DFT results

compound  space group  theory  result
Nb3VMn4  P4/mmm  r²SCAN  E_hull 76 meV per atom
La2Ir3AuSb4  P-4m2  r²SCAN  EFG tensor eigenvalue Vzz for Au -9.79 ×10²¹ V/m²; asymmetry parameter of the electric field gradient at Au 0.00